{"formula": "the gas-phase dissociation BH(OiPr) → BH + OiPr", "xc": "ωB97M-V//ωB97X-D3(BJ)", "remark": "not checked against measurements", "BDE(0 K) [eV]": 5.09}
{"formula": "monoclinic ZrO₂", "case": "nitrogen interstitial defect (Nᵢ), charge +3, C1 symmetry, local vibrational mode: the 2nd highest of 3, mainly a stretch of O-N", "xc": "DFT (r2SCAN)", "proportion of the vibrational mode's kinetic energy localised on the nitrogen of the defect": 0.63, "fractional contribution to the kinetic energy of the mode from one oxygen atom located 1.28 Å from the defect nitrogen": 0.31, "fractional contribution to the kinetic energy of the mode from one oxygen atom located 1.26 Å from the defect nitrogen": 0.04}
{"formula": "Si0.5Ge0.5(100)-(2×1), with one H on each dimer atom", "case": "etch step Cl2(g) → Cl (on a further Ge) + Cl (on a further Si), with the surface's Si-Ge parted (the first reaction of Cl2 near the Si-Ge dimer bond of (*Ge)2(*GeH)SiH), at a site where one Ge atom starts bonded to H at 1.54, Si at 2.40, Si at 2.41, Si at 2.44 Å, 1.22 nm² cell", "xc": "transition-state theory on RPBE//r2SCAN+rVV10", "remark": "r2SCAN+rVV10 missed its lab check on barriers; another bond may react more easily; one random arrangement of the alloy", "common logarithm of the reaction frequency per free site in s⁻¹ at 25 °C, gas supplied at 1 Torr": -5.7, "common logarithm of the reaction frequency per free site in s⁻¹ at 250 °C, gas supplied at 1 Torr": -2.2, "common logarithm of the reaction frequency per free site in s⁻¹ at 600 °C, gas supplied at 1 Torr": -0.2}
{"formula": "In₂O₃(111) (bixbyite, clean surface)", "case": "surface In atom (bonded to 5 O, and to Cl of the adsorbate; 1.0 Å below the adsorbate-free surface's top heavy atom; one of 2 alike) beside the adsorbed product of the step HfCl4 → HfCl3* + Cl*, coverage 0.56 per nm²", "xc": "PBEsol ΔSCF on r2SCAN+rVV10 geometries", "remark": "its lab check passed, but had no case like this; the product may have lower forms", "ΔEB(In 3d5/2) relative to the substrate line [eV]": 0.09}